Calculated properties

180° domain wall on (010) in polar orthorhombic (Pca21) ZrO$_{2}$, no reversal of the tetragonal pattern, polar layers displaced by half a cell, a strained -3% and b strained 0% in the plane normal to the polar axis | r2SCAN (remark: not checked against measurements) | wall energy 247.5 mJ/m² | barrier for the whole wall to move one step (with oxygen staying in its cation tetrahedron) 21.1 mJ/m² | change in polarization across the wall (with oxygen staying in its cation tetrahedron) 112.8 μC/cm²
180° domain wall on (100) in polar orthorhombic (Pca21) HfO$_{2}$, no reversal of the tetragonal pattern, polar layers displaced by half a cell, a strained 0% and b strained +1.5% in the plane normal to the polar axis | LDA on r2SCAN+rVV10 geometries (remark: not checked against measurements) | wall energy 487.6 mJ/m² | barrier for the whole wall to move one step (with oxygen staying in its cation tetrahedron) 21.6 mJ/m²
180° domain wall on (100) in polar orthorhombic (Pca21) Hf$_{0.5}$Zr$_{0.5}$O$_{2}$, with the tetragonal pattern reversed and the polar layers in register, cations ordered in planes that alternate along c | HSE06 on r2SCAN+rVV10 geometries (remark: not checked against measurements) | wall energy 304.5 mJ/m² | barrier for the whole wall to move one step (with oxygen crossing the cation plane) 33.8 mJ/m²
(21-30) 180° domain wall in wurtzite AlN, IDB* structure, kink-kink separation 2.5 cells, kink-mediated wall motion using the existing kinks, ε$_{biax}$ = -3% (⊥ polar axis) | PBEsol (remark: not checked against measurements) | wall energy 333.1 mJ/m² | barrier for the whole wall to move one step 254.5 mJ/m² | change in polarization across the wall 297.9 μC/cm²